Crystal  Case  Theory  Remark  Isotropic ⁶⁹Ga hyperfine coupling [MHz]  Principal ⁶⁹Ga hyperfine value (smallest in size) [MHz]  Principal ⁶⁹Ga hyperfine value (middle in size) [MHz]  Principal ⁶⁹Ga hyperfine value (largest in size) [MHz]
amorphous ternary oxide containing gallium and zinc in a mole ratio of 5 to 1  Ga atom (neighbours O at 1.87, 1.89, 1.92, 1.95 and 1.97 Å; nearest metal Ga at 2.82 Å; 4.1 Å from the defect) at an O vacancy (charge +1; the missing O was bonded to 3 Ga; nearest metals Ga at 2.0 Å, Ga at 2.4 Å, Ga at 2.5 Å, Ga at 3.1 Å and Zn at 3.5 Å)  LAK on r2SCAN geometries  not checked against measurements; a learned potential made the glass; the isotropic part lacks core polarization; this form is never the stable one in HSE06  38.4  36.6  37.7  40.7
amorphous ternary oxide containing indium and gallium in a mole ratio of 1 to 5  Ga atom (neighbours O at 1.83, 1.84 and 1.93 Å; H at 1.63 Å; nearest metal In at 2.93 Å; 1.63 Å from the defect) at an O vacancy holding one H (charge 0; as H on metal; the missing O was bonded to 1 In and 2 Ga; nearest metals In at 1.9 Å, Ga at 2.0 Å, Ga at 2.3 Å, Ga at 3.2 Å and Ga at 3.6 Å)  LAK on r2SCAN geometries  not checked against measurements; a learned potential made the glass; the isotropic part lacks core polarization; this form is never the stable one in HSE06  458  431  432  510
InGaZnO$_4$ in a low-density amorphous state at 5.53 g/cm³  Ga atom (neighbours O at 1.82, 1.82 and 1.87 Å; nearest metal In at 2.97 Å; 1.96 Å from the defect) with the most spin in its sphere at an O vacancy (charge +1; the missing O was bonded to 2 In and 1 Ga; nearest metals In at 2.0 Å, Ga at 2.0 Å, In at 2.7 Å, Ga at 2.9 Å and Zn at 3.3 Å)  LAK on r2SCAN geometries  not checked against measurements; a learned potential made the glass; the isotropic part lacks core polarization; this form is never the stable one in HSE06  896  837  839  1012
Ga$_2$O$_3$ in the amorphous phase  Ga atom (neighbours O at 1.85, 1.90, 1.93, 1.96 and 2.13 Å; nearest metal Ga at 2.78 Å; 4.44 Å from the defect) at an O vacancy (charge +1; the missing O was bonded to 2 Ga; nearest metals Ga at 1.8 Å, Ga at 1.9 Å, Ga at 2.6 Å, Ga at 3.6 Å and Ga at 3.6 Å)  LAK on r2SCAN geometries  not checked against measurements; a learned potential made the glass; the structure isn't a minimum in HSE06; the isotropic part lacks core polarization; this form is never the stable one in HSE06  39.7  38.5  38.9  41.9
amorphous ternary oxide containing gallium and zinc in a mole ratio of 2 to 1  Ga atom (neighbours O at 1.81, 1.83 and 1.90 Å; nearest metal Ga at 3.06 Å; 2.05 Å from the defect) with the most spin in its sphere at an O vacancy holding one H (charge 0; as H on metal; the missing O was bonded to 3 Ga; nearest metals Ga at 1.6 Å, Ga at 2.1 Å, Ga at 2.1 Å, Zn at 3.4 Å and Ga at 3.5 Å)  r²SCAN  not checked against measurements; a learned potential made the glass; this method's Ga and In couplings were 30 to 70% too small in two measured radicals; the isotropic part lacks core polarization; this form is never the stable one in HSE06  1085  1033  1035  1188
amorphous indium gallium zinc oxide with an atomic ratio of In:Ga:Zn = 1:2:1  Ga atom (neighbours O at 1.82, 1.83 and 1.87 Å; nearest metal Ga at 2.95 Å; 1.88 Å from the defect) at an O vacancy (charge +1; the missing O was bonded to 3 Ga; nearest metals Ga at 1.7 Å, Ga at 1.9 Å, Ga at 2.6 Å, Ga at 3.4 Å and Zn at 3.4 Å)  LAK on r2SCAN geometries  not checked against measurements; a learned potential made the glass; the isotropic part lacks core polarization; this form is never the stable one in HSE06  988  932  934  1097
amorphous Ga-Zn oxide (Ga:Zn = 1:1)  Ga atom (neighbours O at 1.82, 1.83, 1.86 and 1.90 Å; nearest metal Ga at 3.10 Å; 4.42 Å from the defect) at an O vacancy holding one H (charge 0; as H on metal; the missing O was bonded to 2 Ga and 1 Zn; nearest metals Ga at 1.6 Å, Ga at 1.9 Å, Zn at 2.5 Å, Zn at 3.0 Å and Zn at 3.3 Å)  HSE06 on r2SCAN geometries  not checked against measurements; a learned potential made the glass; this method's Ga and In couplings were 30 to 70% too small in two measured radicals; the isotropic part lacks core polarization; this form is never the stable one in HSE06  20.5  19.2  19.5  22.8
amorphous indium gallium zinc oxide with an atomic ratio of In:Ga:Zn = 1:3:2  Ga atom (neighbours O at 1.80, 1.82 and 1.83 Å; H at 1.74 Å; nearest metal Ga at 3.05 Å; 1.74 Å from the defect) at an O vacancy holding one H (charge 0; as H on metal; the missing O was bonded to 3 Ga; nearest metals Ga at 1.9 Å, Ga at 1.9 Å, Ga at 2.0 Å, Ga at 3.3 Å and Ga at 3.3 Å)  HSE06 on r2SCAN geometries  not checked against measurements; a learned potential made the glass; it may ionize in a larger cell; this method's Ga and In couplings were 30 to 70% too small in two measured radicals; the isotropic part lacks core polarization; this form is never the stable one in HSE06  176  164  166  197